{"formula": "Ag(100) on a Cu3NbS4(100) substrate, coincidence cell 4", "xc": "r2SCAN+rVV10", "d_min (film–substrate) [Å]": 2.57, "potential step due to the interface dipole [eV]": -0.373}
{"formula": "Cmcm ZrSi2(010) on I4/mmm Ca4Sb2O(001)", "xc": "r2SCAN+rVV10", "d_min (film–substrate) [Å]": 2.92, "potential step due to the interface dipole [eV]": 1.38}
{"formula": "Nb3Pt(111) on a CaAgP(10-10) substrate", "xc": "r2SCAN+rVV10", "d_min (film–substrate) [Å]": 2.51, "potential step due to the interface dipole [eV]": 0.401}
{"formula": "LuPd(100) on a Cu2ZnGeSe4(001) substrate", "xc": "r2SCAN+rVV10", "d_min (film–substrate) [Å]": 2.63, "potential step due to the interface dipole [eV]": -1.31}
{"formula": "V(100) on a MgMoN2(10-12) substrate", "xc": "r2SCAN+rVV10", "d_min (film–substrate) [Å]": 1.93, "potential step due to the interface dipole [eV]": -0.372}
{"formula": "monoclinic MoO2(100) on a Ca3V2O8(100) substrate, coincidence cell 2", "xc": "r2SCAN+rVV10", "d_min (film–substrate) [Å]": 1.99, "potential step due to the interface dipole [eV]": 0.739}
{"formula": "ZrTe(11-20) on a MgF2(110) substrate", "xc": "r2SCAN+rVV10", "d_min (film–substrate) [Å]": 2.32, "potential step due to the interface dipole [eV]": 0.246}
{"formula": "C2/c BiO2(100) on P-43m Cu3VS4(100)", "xc": "r2SCAN+rVV10", "d_min (film–substrate) [Å]": 1.97}
{"formula": "Au(111) on a RbSmSe2(10-14) substrate, coincidence cell 2", "xc": "r2SCAN+rVV10", "d_min (film–substrate) [Å]": 2.63, "potential step due to the interface dipole [eV]": 1.75}
{"formula": "PdCoO2(01-12) on a Bi2O3(010) substrate", "xc": "r2SCAN+rVV10", "d_min (film–substrate) [Å]": 1.99, "potential step due to the interface dipole [eV]": 1.20}
{"formula": "R-3m MoB2(10-11) on F-43m GaSb(110)", "xc": "r2SCAN+rVV10", "d_min (film–substrate) [Å]": 2.13, "potential step due to the interface dipole [eV]": 0.208}
{"formula": "P42/mnm Ti2N(210) on C2/c SrAl4O7(100)", "xc": "r2SCAN+rVV10", "d_min (film–substrate) [Å]": 2.02, "potential step due to the interface dipole [eV]": 3.00}
{"formula": "MgCu2(100) on a BaO(100) substrate", "xc": "r2SCAN+rVV10", "d_min (film–substrate) [Å]": 1.96, "potential step due to the interface dipole [eV]": 2.24}
{"formula": "Cr3C2(001) on a cubic ZnS(110) substrate", "xc": "r2SCAN+rVV10", "d_min (film–substrate) [Å]": 2.24, "potential step due to the interface dipole [eV]": 0.683}
{"formula": "cubic NbN(100) on an Y2Ge2O7(001) substrate", "xc": "r2SCAN+rVV10", "d_min (film–substrate) [Å]": 1.91}
{"formula": "C2/m CoGe(100) on P42/mnm FeF2(101)", "xc": "r2SCAN+rVV10", "d_min (film–substrate) [Å]": 2.09, "potential step due to the interface dipole [eV]": 0.265}
{"formula": "TaAs2(20-1) on a CaMg2Bi2(10-11) substrate", "xc": "r2SCAN+rVV10", "d_min (film–substrate) [Å]": 2.65, "potential step due to the interface dipole [eV]": 1.43}
{"formula": "P6/mmm AlB2(10-11) on I-42m Cu2HgSiTe4(001), fit 2", "xc": "r2SCAN+rVV10", "d_min (film–substrate) [Å]": 2.11, "potential step due to the interface dipole [eV]": 0.209}
{"formula": "C2/m TaTe2(20-1) on P42/mnm TiO2(101)", "xc": "r2SCAN+rVV10", "d_min (film–substrate) [Å]": 3.16, "potential step due to the interface dipole [eV]": -0.189}
{"formula": "Mo(110) on a BeP2(11-1) substrate", "xc": "r2SCAN+rVV10", "d_min (film–substrate) [Å]": 2.41, "potential step due to the interface dipole [eV]": -0.0449}
{"formula": "Pnma LaRhO3(110) on P3221 SiO2(10-10)", "xc": "r2SCAN+rVV10", "d_min (film–substrate) [Å]": 1.63}
{"formula": "ThN(100) on an Ag3PO4(100) substrate", "xc": "r2SCAN+rVV10", "d_min (film–substrate) [Å]": 2.22, "potential step due to the interface dipole [eV]": -2.69}
{"formula": "Cmcm ZrSi2(010) on I4/mmm Nd2O2Te(103), fit 4", "xc": "r2SCAN+rVV10", "d_min (film–substrate) [Å]": 2.11, "potential step due to the interface dipole [eV]": 0.607}
{"formula": "Cu(110) on a PtAs2(110) substrate", "xc": "r2SCAN+rVV10", "d_min (film–substrate) [Å]": 2.35, "potential step due to the interface dipole [eV]": -0.422}